DFT (r2SCAN) predicts that PbTiS3 (space group Pm-3m) has a volume of 21.6 Å^3/atom.
DFT (r2SCAN) predicts that Pt4SiGe3 (space group Pm) has a lattice constant a of 5.754 angstrom, a unit cell dimension b of 3.671 angstrom, a c-axis length of 6.101 angstrom, a ρ_calc of 13.22 g cm⁻³, an average distance from each atom to its closest neighbor of 2.463 angstrom and a conventional unit-cell parameter β of 90.19 °.